Task: estimate the DFT (r2SCAN) result for monoclinic PuP<sub>2</sub>IO<sub>8</sub> [C2/m, no. 12].
Answer: formation enthalpy -2.24 eV atom⁻¹

Q: What does DFT (r2SCAN) give for orthorhombic Pd<sub>6</sub>PtZn<sub>5</sub> [Immm, no. 71]?
A: The formation enthalpy is -0.54 eV atom⁻¹.

Q: What does r²SCAN+rVV10 give for monoclinic K<sub>2</sub>Gd<sub>2</sub>Sb<sub>2</sub>Se<sub>9</sub> [C2/m, no. 12]?
A: The formation enthalpy is -1.20 eV atom⁻¹.

Q: What does r²SCAN+rVV10 give for MnTiTe4 [P-3m1]?
A: The formation enthalpy is -0.61 eV atom⁻¹.